[MACE-MPA-0 (machine-learned potential)] Pb2HfTiO6 (space group Cm): average volume per atom = 15 Å3/atom